1. ZrCl4 on a c(2×2)-Cl/Cu(100) surface with half a monolayer of Cl in the fourfold hollows, molecular adsorbate, areal density 0.99 nm⁻²: r²SCAN+rVV10 (remark: not checked against measurements) adsorption energy (negative if bound) -0.46 eV
2. RuCl3 adsorbed on RuAl(110) exposing both Al and Ru atoms: r²SCAN+rVV10//rev-vdW-DF2 (remark: the same calculation in rev-vdW-DF2 missed its lab check; some starts fell apart, so it may be short-lived; the slab's lower magnetic state isn't used) adsorption energy (negative if bound) -4.97 eV, formation energy (against Ru(s), HCl(g) and H2(g)) -2.61 eV
3. NH3 adsorbed on Ru(0001) precovered with 1.3 cod per nm², 1.59 nm² cell, cod: 1,5-cyclooctadiene: RPBE//rev-vdW-DF2 (remark: the same calculation in rev-vdW-DF2 missed its lab check on clean surfaces) adsorption energy (negative if bound) -0.41 eV
4. SiH2Cl2 adsorbed on β-Si3N4(0001) with 6.0 Cl and 6.0 NH per nm², coverage 0.67 per nm², intact: HSE06-D3//r²SCAN+rVV10 (remark: not checked against measurements) adsorption energy (negative if bound) -0.31 eV
5. ZnEt2 adsorbed on GaN(10-10), with one F on each top Ga and one H on each top N, molecular adsorbate, areal density 1.01 nm⁻²: RPBE-D3//r²SCAN+rVV10 (remark: not checked against measurements) adsorption energy (negative if bound) -0.68 eV
6. InMe3 adsorbed on AlN(0001), with three F for every four top Al atoms, molecular adsorbate, areal density 1.00 nm⁻²: r²SCAN+rVV10 (remark: not checked against measurements; partly dissociated, with a bond stretched by over 18%; the slab has an unscreened polarization field; at best metastable, as a reacted form is lower in r2SCAN+rVV10; a bond of the surface opens) adsorption energy (negative if bound) -2.63 eV
7. HCOOH adsorbed on Rh(111) precovered with 2.5 Me-amd per nm², 1.57 nm² cell, Me-amd: N,N'-dimethylacetamidinate: optB88-vdW//rev-vdW-DF2 (remark: the same calculation in rev-vdW-DF2 missed its lab check on clean surfaces) adsorption energy (negative if bound) -0.99 eV
8. ZrCpCl3 adsorbed on Al-terminated D023-ZrAl3(110): r²SCAN+rVV10//rev-vdW-DF2 (remark: the same calculation in rev-vdW-DF2 missed its lab check) adsorption energy (negative if bound) -1.73 eV, formation energy (against Zr(s), CH4(g), HCl(g) and H2(g)) -0.97 eV